Calculated properties

[DFT-r2SCAN] amorphous In-Zn oxide (In:Zn = 1:2), O atom (bonded to 2 In and 2 Zn; 2.75 Å from the defect) at interstitial H (charge -1; as H on metal; nearest metals Zn at 1.6 Å, In at 1.8 Å, Zn at 2.3 Å, Zn at 3.3 Å and In at 3.4 Å) (remark: not checked against measurements; a learned potential made the glass; usually not the lowest form at this charge; without the cell's charged background, about 0.2 eV higher per unit of positive charge; with the core hole its sign may differ): initial-state O 1s core-level binding energy shift relative to the O average in the defect-free film = -0.08 eV, initial-state ΔBE(O 1s) vs. the same atom without the defect = -0.18 eV
[DFT-r2SCAN] amorphous In-Ga-Zn-O (In:Ga:Zn = 2:3:1), O atom (bonded to 3 Ga; 3.51 Å from the defect) at an O vacancy (charge 0; the missing O was bonded to 1 In and 2 Ga; nearest metals Ga at 1.5 Å, In at 1.9 Å, Ga at 2.4 Å, Ga at 3.3 Å and Ga at 3.7 Å) (remark: not checked against measurements; a learned potential made the glass; with the core hole its sign may differ): initial-state O 1s core-level binding energy shift relative to the O average in the defect-free film = 0.51 eV, initial-state ΔBE(O 1s) vs. the same atom without the defect = -0.04 eV
[DFT-r2SCAN] non-crystalline In-Ga oxide of metal composition In:Ga = 1:2, O atom (bonded to 3 In; to 4 In without the defect; 3.12 Å from the defect) at interstitial H (charge -1; as a hydroxyl; nearest metals Ga at 2.5 Å, In at 2.7 Å, Ga at 3.1 Å, In at 3.2 Å and Ga at 3.2 Å) (remark: not checked against measurements; a learned potential made the glass; the structure isn't a minimum in HSE06; metals trap two of the electrons, and in HSE06 such forms are almost never as stable as charge +1; includes a lasting rearrangement of the glass; without the cell's charged background, about 0.2 eV higher per unit of positive charge; with the core hole its sign may differ): initial-state O 1s core-level binding energy shift relative to the O average in the defect-free film = -0.24 eV, initial-state ΔBE(O 1s) vs. the same atom without the defect = -0.61 eV
[DFT-r2SCAN] amorphous In-Ga-Zn-O (In:Ga:Zn = 3:1:1), O atom (bonded to 2 Ga and 1 Zn; 3.89 Å from the defect) at interstitial H (charge -1; as a hydroxyl; nearest metals Zn at 2.5 Å, Ga at 2.7 Å, In at 2.7 Å, Zn at 2.7 Å and In at 2.9 Å) (remark: not checked against measurements; a learned potential made the glass; it may ionize in a larger cell; metals trap two of the electrons, and in HSE06 such forms are almost never as stable as charge +1; without the cell's charged background, about 0.2 eV higher per unit of positive charge; with the core hole its sign may differ): initial-state O 1s core-level binding energy shift relative to the O average in the defect-free film = 0.35 eV, initial-state ΔBE(O 1s) vs. the same atom without the defect = 0.06 eV
[DFT-r2SCAN] a-InGaZnO4 model prepared by cooling at 270 K/ps, O atom (bonded to 2 Ga and 1 Zn; 2.63 Å from the defect) at an O vacancy with one H 4.6 Å away (charge +1; as H on metal; the missing O was bonded to 1 In and 3 Zn; the metals nearest to the vacant site are Zn at 1.9 Å, Zn at 2.3 Å, In at 2.6 Å, Zn at 2.9 Å and Ga at 3.2 Å) (remark: not checked against measurements; a learned potential made the glass; includes a lasting rearrangement of the glass; without the cell's charged background, about 0.2 eV higher per unit of positive charge; with the core hole its sign may differ): initial-state O 1s core-level binding energy shift relative to the O average in the defect-free film = -0.13 eV, initial-state ΔBE(O 1s) vs. the same atom without the defect = -0.16 eV
[DFT-r2SCAN] non-crystalline In-Zn oxide of metal composition In:Zn = 2:1, O atom (bonded to 3 In; 3.04 Å from the defect) at an O vacancy (charge +2; the missing O was bonded to 3 In and 1 Zn; nearest metals In at 2.3 Å, Zn at 2.4 Å, In at 2.7 Å, In at 2.8 Å and In at 3.0 Å) (remark: not checked against measurements; a learned potential made the glass; includes a lasting rearrangement of the glass; without the cell's charged background, about 0.2 eV higher per unit of positive charge; with the core hole its sign may differ): initial-state O 1s core-level binding energy shift relative to the O average in the defect-free film = 0.05 eV, initial-state ΔBE(O 1s) vs. the same atom without the defect = 0.78 eV
[DFT-r2SCAN] amorphous In-Ga oxide (In:Ga = 1:5), O atom (neighbours Ga at 1.82 Å (which has 4 O), Ga at 1.96 Å (5 O), In at 2.04 Å (5 O)), defect-free, quenched sample 3 (remark: not checked against measurements; a learned potential made the glass): initial-state O 1s core-level binding energy shift relative to the O average in the defect-free film = -0.38 eV
[DFT-r2SCAN] non-crystalline In-Zn oxide of metal composition In:Zn = 1:1, O atom (bonded to 1 In and 3 Zn; 3.19 Å from the defect) at an O vacancy holding one H (charge +1; as H on metal; the missing O was bonded to 3 In and 1 Zn; nearest metals Zn at 1.8 Å, In at 2.2 Å, In at 2.3 Å, In at 2.8 Å and In at 2.9 Å) (remark: not checked against measurements; a learned potential made the glass; without the cell's charged background, about 0.2 eV higher per unit of positive charge; with the core hole its sign may differ): initial-state O 1s core-level binding energy shift relative to the O average in the defect-free film = 0.62 eV, initial-state ΔBE(O 1s) vs. the same atom without the defect = -0.12 eV
[DFT-r2SCAN] non-crystalline Ga-Zn oxide of metal composition Ga:Zn = 2:1, O atom (bonded to 2 Ga and 2 Zn; 2.71 Å from the defect) at interstitial H (charge -1; as H on metal; nearest metals Ga at 1.6 Å, Zn at 2.5 Å, Zn at 3.0 Å, Zn at 3.1 Å and Zn at 3.2 Å) (remark: not checked against measurements; a learned potential made the glass; usually not the lowest form at this charge; without the cell's charged background, about 0.2 eV higher per unit of positive charge; with the core hole its sign may differ): initial-state O 1s core-level binding energy shift relative to the O average in the defect-free film = -0.52 eV, initial-state ΔBE(O 1s) vs. the same atom without the defect = -0.65 eV
[DFT-r2SCAN] non-crystalline In-Ga oxide of metal composition In:Ga = 2:1, O atom (bonded to 2 In and 1 Ga; 2.99 Å from the defect) at an O vacancy holding one H (charge -1; as H on metal; the missing O was bonded to 4 In; nearest metals In at 2.1 Å, In at 2.2 Å, In at 2.3 Å, In at 2.4 Å and Ga at 2.7 Å) (remark: not checked against measurements; a learned potential made the glass; it may ionize in a larger cell; metals trap two of the electrons, and in HSE06 such forms are almost never as stable as charge +1; without the cell's charged background, about 0.2 eV higher per unit of positive charge; with the core hole its sign may differ): initial-state O 1s core-level binding energy shift relative to the O average in the defect-free film = -0.29 eV, initial-state ΔBE(O 1s) vs. the same atom without the defect = -0.09 eV
[DFT-r2SCAN] non-crystalline Ga-Zn oxide of metal composition Ga:Zn = 5:1, O atom (bonded to 3 Ga; 3.82 Å from the defect) at an O vacancy holding one H (charge +1; as H on metal; the missing O was bonded to 2 Ga and 1 Zn; nearest metals Ga at 1.8 Å, Ga at 2.2 Å, Zn at 2.4 Å, Ga at 2.9 Å and Ga at 3.1 Å) (remark: not checked against measurements; a learned potential made the glass; without the cell's charged background, about 0.2 eV higher per unit of positive charge; with the core hole its sign may differ): initial-state O 1s core-level binding energy shift relative to the O average in the defect-free film = -0.05 eV, initial-state ΔBE(O 1s) vs. the same atom without the defect = -0.03 eV
[DFT-r2SCAN] amorphous In-Ga-Zn-O (In:Ga:Zn = 1:2:1), O atom (bonded to 1 In and 2 Ga; 3.09 Å from the defect) at an O vacancy (charge +2; the missing O was bonded to 2 In, 1 Ga and 1 Zn; nearest metals Ga at 2.1 Å, In at 2.3 Å, Zn at 2.6 Å, In at 3.1 Å and Zn at 3.3 Å) (remark: not checked against measurements; a learned potential made the glass; without the cell's charged background, about 0.2 eV higher per unit of positive charge; with the core hole its sign may differ): initial-state O 1s core-level binding energy shift relative to the O average in the defect-free film = -0.46 eV, initial-state ΔBE(O 1s) vs. the same atom without the defect = -0.03 eV